Simulation summary

wolframite-type scandium tantalate, (111̄) surface, slab: large | the study of adsorption in HSE06+D4 (starting from r²SCAN's structures) | adsorption energy of OH by HSE06+D4: 1.72 eV
TcCo₅Al₂ (No. 139) | r²SCAN | largest atomic moment: 2.04 μB | magnetisation: 0.99 T | size of the spin polarisation at Fermi level: 26 % | lead of parallel spins over the best other order: 45 meV per magnetic atom
ZnBeTe2 (P-4m2) | HSE06 | computed band gap: 2.6 eV
NbW₅ (No. 65) | r²SCAN | adsorption energy of H2O by r2SCAN: -0.85 eV | adsorption energy of NH3 by r2SCAN: -1.19 eV | adsorption energy of H2O less that of NH3 by r2SCAN: 0.331 eV
lithium manganese silicate (No. 31) | r²SCAN | density: 3.20 g/cm³ | energy above competing phases: -23 meV/atom | cohesive energy: 5.35 eV/atom
Cu₂MgGeTe₄ (No. 121) | HSE06 | computed least direct gap: 0.95 eV
AgZn₃InS₅ (No. 1) | r²SCAN | bulk modulus: 70 GPa
Ag₃Hg₂In₃Te₈ (No. 81) | G0W0 with the Wannier-Mott model (from r²SCAN) (remark: with the binding by the Wannier-Mott model) | computed optical gap by G0W0 and the Bethe-Salpeter equation: 0.52 eV | energy of the lowest direct exciton by G0W0 and the Bethe-Salpeter equation: 0.52 eV
Rh₅HgGa₄ (No. 123) | r²SCAN | formation energy: -0.6 eV per atom
Mg₂ZrRh₃ (No. 164) | r²SCAN | volume: 16 Å³ per atom
Ca₂Pt₂Zn (No. 71) | r²SCAN | formation energy: -1.0 eV per atom
Sr3Cu2Sc2O5S2 (I4/mmm) | PBE0 | magnetic moment: 0.0 μB per atom
anti-Ruddlesden-Popper Sr₄Sb₂O | G0W0 with spin-orbit coupling | computed band gap: 1.9 eV
NaYSe₂ (No. 59) | r²SCAN | formation energy: -2.0 eV per atom
Zr₂TaB₆ (No. 191), (112̄6) surface | r²SCAN | work function: 4.0 eV
Ca2Zn2P3 (C2/m), (111) surface | r²SCAN | surface energy: 0.7 J/m²